Computed values

HSE06 run on LaRh2Zn3 (P6/mmm, #191), ε_[1-100] = +1%, uniaxial finished: density of states within about 0.2 eV of the Fermi level = 0.505 states/eV per atom, energy relative to the unstrained cell = 0.306 meV/atom, uniaxial stress, positive in tension = 0.636 GPa
rev-vdW-DF2 run on BaCuGaGe2 (I-4m2, #119), in the unit cell of BaAgGaGe2 finished: density of states within about 0.2 eV of the Fermi level = 0.333 states/eV per atom
HSE06 run on AgLaYAl (F-43m), on the lattice of MgLaYAl finished: density of states within about 0.2 eV of the Fermi level = 0.653 states/eV per atom, mean Fermi velocity = 2.933 10⁵ m/s
HSE06 run on Ir2CuSn (Fm-3m) finished: density of states within about 0.2 eV of the Fermi level = 0.230 states/eV per atom, mean Fermi velocity = 10.05 10⁵ m/s, shear modulus (Hill average) = 87.72 GPa, Young's modulus (Hill average) = 234.1 GPa, elastic constant C11 = 306.4 GPa, elastic constant C12 = 200.1 GPa
HSE06 run on Ta5Ru (C2/m), +3% uniaxial strain along [010], other dimensions held finished: density of states within about 0.2 eV of the Fermi level = 0.550 states/eV per atom, energy relative to the unstrained cell = 16.07 meV/atom, uniaxial stress, positive in tension = 9.532 GPa
TM run on Ag3InSb2 (I4/mmm, #139) (remark: doubtful) finished: density of states within about 0.2 eV of the Fermi level = 0.378 states/eV per atom
optB86b-vdW run on Hf5Zn (P-62m, #189) finished: density of states within about 0.2 eV of the Fermi level = 0.798 states/eV per atom
PBEsol run on NbPd2Al (P4/mmm, #123) finished: density of states within about 0.2 eV of the Fermi level = 0.595 states/eV per atom, mean Fermi velocity = 4.713 10⁵ m/s, shear modulus (Hill average) = 80.75 GPa, Young's modulus (Hill average) = 212.8 GPa, elastic constant C11 = 296.9 GPa, elastic constant C12 = 117.6 GPa
HSE06 run on Ir5Au (P4/mmm, #123) finished: density of states within about 0.2 eV of the Fermi level = 0.672 states/eV per atom, shear modulus (Hill average) = 159.3 GPa, Young's modulus (Hill average) = 410.3 GPa, elastic constant C11 = 611.4 GPa, elastic constant C12 = 176.8 GPa, elastic constant C13 = 227.1 GPa
BEEF-vdW run on Nb2Pd2LiAg (Amm2, #38), in the unit cell of Zr2Pd2LiAg finished: density of states within about 0.2 eV of the Fermi level = 0.895 states/eV per atom
TASK run on Zr3Pb (P6_3/mmc, #194) finished: density of states within about 0.2 eV of the Fermi level = 0.755 states/eV per atom
PBEsol run on CaCu5-type SrPt5, +1.2% equibiaxial strain in (10-10) finished: density of states within about 0.2 eV of the Fermi level = 0.612 states/eV per atom, energy relative to the unstrained cell = 5.229 meV/atom, mean in-plane stress, positive in tension = 3.830 GPa
PBEsol run on TiAl3-type VPd3, strained +1.5% in shear between [100] and [001] finished: density of states within about 0.2 eV of the Fermi level = 0.834 states/eV per atom, mean Fermi velocity = 2.904 10⁵ m/s, spin polarisation near the Fermi level = 20.09 %, largest spin moment on one atom = 0.334 μB, energy relative to the unstrained cell = 1.255 meV/atom, shear stress = 1.900 GPa
r2SCAN-L run on HfTiSe2Te2 (P3m1, #156), +2% equibiaxial strain in (0001) finished: density of states within about 0.2 eV of the Fermi level = 0.266 states/eV per atom
PBEsol run on rock-salt gallium monotelluride finished: density of states within about 0.2 eV of the Fermi level = 0.398 states/eV per atom, mean Fermi velocity = 11.49 10⁵ m/s
PBEsol run on hafnium monoboride (HfB) (Cmcm, #63), in the unit cell of NbB finished: density of states within about 0.2 eV of the Fermi level = 0.593 states/eV per atom, mean Fermi velocity = 4.213 10⁵ m/s, Drude plasma energy (mean over directions) = 5.667 eV, resistivity times mean free path, ρλ (mean over directions) = 8.038 10⁻¹⁶ Ω m²
LDA run on CrIr3 (Pm-3m, #221), -1.5% equibiaxial strain in (110) finished: density of states within about 0.2 eV of the Fermi level = 0.733 states/eV per atom, mean Fermi velocity = 5.456 10⁵ m/s, spin polarisation near the Fermi level = 33.76 %, largest spin moment on one atom = 1.296 μB, energy relative to the unstrained cell = 16.33 meV/atom, mean in-plane stress, positive in tension = -13.28 GPa
optB88-vdW run on YW2B6 (P6/mmm, #191) finished: density of states within about 0.2 eV of the Fermi level = 0.434 states/eV per atom
PBEsol run on Ru3AgNi2 (P3m1, #156) finished: density of states within about 0.2 eV of the Fermi level = 1.104 states/eV per atom, spin polarisation near the Fermi level = -34.16 %, shear modulus (Hill average) = 102.1 GPa, Young's modulus (Hill average) = 268.0 GPa, elastic constant C11 = 437.9 GPa, elastic constant C12 = 172.1 GPa
optB86b-vdW run on Hf2ZrCN2 (P3m1, #156), ε_[11-20] = +3%, uniaxial finished: density of states within about 0.2 eV of the Fermi level = 0.273 states/eV per atom, energy relative to the unstrained cell = 13.09 meV/atom, uniaxial stress, positive in tension = 11.70 GPa
PBEsol run on Hf2WSe2Te4 (P3m1, #156) finished: density of states within about 0.2 eV of the Fermi level = 0.266 states/eV per atom
PBEsol run on MoCo (P4/mmm), +1% biaxial strain in the (001) plane finished: density of states within about 0.2 eV of the Fermi level = 0.698 states/eV per atom, mean Fermi velocity = 4.861 10⁵ m/s, energy relative to the unstrained cell = 3.593 meV/atom, mean in-plane stress, positive in tension = 4.723 GPa
HSE06 run on ZrVZn (P4/nmm, #129), at 2.5 GPa finished: density of states within about 0.2 eV of the Fermi level = 0.669 states/eV per atom
WC run on TiRh2Pd (P4/mmm, #123) finished: density of states within about 0.2 eV of the Fermi level = 0.784 states/eV per atom, mean Fermi velocity = 4.072 10⁵ m/s
rev-vdW-DF2 run on Zr2WTi3 (R-3m, #166) finished: density of states within about 0.2 eV of the Fermi level = 1.744 states/eV per atom
r2SCAN run on IrPt2Cu (Pmmm) finished: density of states within about 0.2 eV of the Fermi level = 1.016 states/eV per atom, mean Fermi velocity = 3.041 10⁵ m/s, shear modulus (Hill average) = 92.05 GPa, Young's modulus (Hill average) = 247.6 GPa, Poisson's ratio (Hill average) = 0.345, longitudinal speed of sound in a polycrystal = 4.536 km/s
optB88-vdW run on BaLu2Se3 (P-3m1) finished: density of states within about 0.2 eV of the Fermi level = 0.443 states/eV per atom, shear modulus (Hill average) = 29.28 GPa, Young's modulus (Hill average) = 76.33 GPa, elastic constant C11 = 101.6 GPa, elastic constant C12 = 32.36 GPa, elastic constant C13 = 57.58 GPa
PBEsol run on LaPtGe3 (I4mm, #107) finished: density of states within about 0.2 eV of the Fermi level = 0.277 states/eV per atom
optB88-vdW run on TiAgAl6 (P4/mmm, #123), in the unit cell of TiCuAl6 finished: density of states within about 0.2 eV of the Fermi level = 0.555 states/eV per atom
PBEsol run on Hf2InN (P6_3/mmc, #194) finished: density of states within about 0.2 eV of the Fermi level = 0.354 states/eV per atom, shear modulus (Hill average) = 96.69 GPa, Young's modulus (Hill average) = 240.8 GPa, elastic constant C11 = 286.6 GPa, elastic constant C12 = 80.65 GPa, elastic constant C13 = 106.6 GPa
PBEsol run on PtCd5 (Cmmm, #65), in the unit cell of PtAu5 finished: density of states within about 0.2 eV of the Fermi level = 0.234 states/eV per atom
r2SCAN run on ScHf5 (P-62m, #189) finished: density of states within about 0.2 eV of the Fermi level = 0.618 states/eV per atom, Drude plasma energy (mean over directions) = 3.407 eV, Drude plasma energy (in the basal plane) = 3.532 eV, Drude plasma energy (along c) = 3.140 eV, resistivity times mean free path, ρλ (mean over directions) = 18.45 10⁻¹⁶ Ω m², resistivity times mean free path, ρλ (in the basal plane) = 18.26 10⁻¹⁶ Ω m²